Computed values

compound; system; theory; remark; initial-state In 1s binding-energy shift (relative to its element's mean in the defect-free film) [eV]; initial-state In 1s binding-energy shift (relative to the same atom without the defect) [eV]
a-InGaZnO4; "In atom (bonded to 6 O; 3.62 Å from the defect) at interstitial H (charge -1; as H on metal; nearest metals Zn at 1.7 Å, Ga at 1.7 Å, Ga at 3.1 Å, In at 3.4 Å and In at 3.4 Å)"; DFT (r2SCAN); "not checked against measurements; a learned potential made the glass; usually not the lowest form at this charge; includes a lasting rearrangement of the glass; without the cell's charged background, about 0.2 eV higher per unit of positive charge; with the core hole its sign may differ"; -0.21; 0.00
amorphous In2O3; "In atom (bonded to 5 O; 3.10 Å from the defect) at interstitial H (charge +1; as a hydroxyl; nearest metals In at 2.6 Å, In at 2.6 Å, In at 2.6 Å, In at 3.1 Å and In at 3.5 Å)"; DFT (r2SCAN); "not checked against measurements; a learned potential made the glass; without the cell's charged background, about 0.2 eV higher per unit of positive charge; with the core hole its sign may differ"; 0.16; 0.01
amorphous In-Ga-Zn oxide (In:Ga:Zn = 4:2:3); "In atom (neighbours O at 2.07, 2.12, 2.18 and 2.19 Å; H at 1.78 Å; nearest metal Zn at 3.20 Å; 1.78 Å from the defect) at interstitial H (charge -1; as H on metal; nearest metals In at 1.8 Å, Zn at 1.8 Å, Ga at 2.8 Å, In at 2.9 Å and Zn at 3.0 Å)"; DFT (r2SCAN); "not checked against measurements; a learned potential made the glass; usually not the lowest form at this charge; without the cell's charged background, about 0.2 eV higher per unit of positive charge; with the core hole its sign may differ"; 0.08; -0.20
a-In–Ga–Zn–O with cation ratio In:Ga:Zn = 2:1:1; "In atom (bonded to 6 O; 3.80 Å from the defect) at an O vacancy holding one H (charge +1; as H on metal; the missing O was bonded to 2 In and 2 Zn; nearest metals Zn at 2.0 Å, In at 2.2 Å, In at 2.2 Å, Zn at 2.5 Å and Zn at 3.5 Å)"; DFT (r2SCAN); "not checked against measurements; a learned potential made the glass; without the cell's charged background, about 0.2 eV higher per unit of positive charge; with the core hole its sign may differ"; 0.03; 0.15
amorphous In-Ga-Zn oxide (In:Ga:Zn = 3:1:2); "In atom (bonded to 5 O and 1 H; to 5 O without the defect; 1.92 Å from the defect) at interstitial H (charge -1; as H on metal; nearest metals Zn at 1.7 Å, In at 1.9 Å, Ga at 2.4 Å, Zn at 3.2 Å and In at 3.3 Å)"; DFT (r2SCAN); "not checked against measurements; a learned potential made the glass; usually not the lowest form at this charge; without the cell's charged background, about 0.2 eV higher per unit of positive charge; with the core hole its sign may differ"; 0.12; -0.29
a-In–Ga–Zn–O with cation ratio In:Ga:Zn = 10:1:1; "In atom (bonded to 6 O; 3.71 Å from the defect) at interstitial H (charge -1; as H on metal; nearest metals In at 1.8 Å, In at 2.0 Å, Ga at 3.2 Å, In at 3.3 Å and Zn at 3.5 Å)"; DFT (r2SCAN); "not checked against measurements; a learned potential made the glass; usually not the lowest form at this charge; without the cell's charged background, about 0.2 eV higher per unit of positive charge; with the core hole its sign may differ"; -0.64; -0.41